crystal & system & method & remark & result \\
\hline
WS2 & recoiling W atom, 2H polytype, bonded to 6 S, 150-atom cell at 0 K, at r2SCAN+rVV10's lattice, kicked about 3° off [0001], 48° from pointing at a bonded neighbour, on a line that passes 0.2 Å from the S atom 4.7 Å ahead & r²SCAN molecular dynamics & - & maximum displacement of the primary knock-on atom after a recoil of 6.91 eV 0.93 Å; maximum displacement of the primary knock-on atom after a recoil of 11.9 eV 1.46 Å; maximum displacement of the primary knock-on atom after a recoil of 14.3 eV 1.79 Å; maximum displacement of the primary knock-on atom after a recoil of 15.7 eV 2.65 Å; maximum displacement of the primary knock-on atom after a recoil of 17.2 eV 2.97 Å \\
reaction Ru(cod)(CO)3* → Ru(cod)(CO)2* + CO* on Ru(0001) precovered with 7.5 CO per nm² & 1.59 nm² cell, cod: 1,5-cyclooctadiene & harmonic transition-state theory on rev-vdW-DF2 & this method missed its lab check on clean surfaces' barriers; may be too fast, as any rise to the separated fragments isn't counted & log10 of the reactive sticking coefficient at 300 °C, neglecting site blocking by the layer 0.0 \\
decomposition of HCHO* to HCO* + H* over Rh(111) in the presence of coadsorbed cyclopentadienyl (Cp) at 1.9 nm⁻² & 1.57 nm² of surface per periodic cell & optB88-vdW//rev-vdW-DF2 & not checked against measurements & Δ_rE for separately adsorbed species -0.45 eV \\
the gas-phase oxidative addition RhCp(CO) + PH3 → RhH(PH2)Cp(CO) & - & ωB97X-D3(BJ) & - & ΔS of reaction at 1 bar and 298 K -160.1 J/(mol K); ΔZPE_rxn 12.1 kJ/mol \\
Zr at the coincidence interface of Mo(110) with two sheets of graphene & area per solute 1.12 nm², commensurate at 16:22 surface cells, twist angle of 6.2°, in-plane strains of -0.1% and -2.6% in the graphene & RPBE+D4 & the same calculation in r2SCAN missed its lab check; an idealized interface, with no sites tried inside the graphene; its dispersion energy is unsure; its electronic state is unsure & change in Griffith work of interfacial separation per solute atom (Rice-Wang, negative if embrittling), solute on the molybdenum fracture surface -0.19 eV \\
Ge(001)-(2×1):H & reaction Si3H8(g) + H* → SiH3* + Si2H6(g) (exchange with a surface group; the two bonds swap partners) at a surface Sn atom next to Ge, cell cross-section 2.56 nm² parallel to the surface & transition-state theory on r²SCAN+rVV10 & not checked against measurements & log10 of the reaction rate per free site in s⁻¹ from the gas at 1 Torr and 300 °C -11.8; log10 of the reaction rate per free site in s⁻¹ from the gas at 1 Torr and 400 °C -9.9; log10 of the reaction rate per free site in s⁻¹ from the gas at 1 Torr and 500 °C -8.4; log10 of the rate coefficient in s⁻¹ for crossing the barrier out of the adsorbed state at 300 °C -3.2; log10 of the rate coefficient in s⁻¹ for crossing the barrier out of the adsorbed state at 400 °C -0.8; log10 of the rate coefficient in s⁻¹ for crossing the barrier out of the adsorbed state at 500 °C 1.0 \\
a single Ni adatom on monolayer MoTe2 & - & rev-vdW-DF2 & the same calculation in r2SCAN+rVV10 missed its lab check on metal adatoms; the adatom is metastable, as it's lower once it enters or rearranges the surface; the program warned about an electronic state & adsorption energy referenced to the isolated gas-phase atom (negative if bound) -3.098 eV \\
bare anatase TiO2(101) & Xe atom (bonded to 2 F) of intact adsorbed XeF2, coverage 0.86 per nm² & r²SCAN ΔSCF on r²SCAN+rVV10 geometries & not checked against measurements; at best metastable, as a reacted form is lower; less sure, as electrons probably drifted into a level that the hole pulls down & Xe 3d5/2 XPS peak shift in binding energy, referenced to Xe with 2 bonded F neighbours in XeF₂ vapour -1.25 eV; Xe 3d5/2 core-level shift minus its initial-state part, relative to Xe bonded to 2 F in gas-phase XeF₂ -1.95 eV \\